DFT results

## Ti3Sb on CdZnTe2(110)
r²SCAN results
interface energy: 0.48 J/m²

## Pd3B/aluminum phosphide (110) interface
r²SCAN results
interface energy: 0.30 J/m²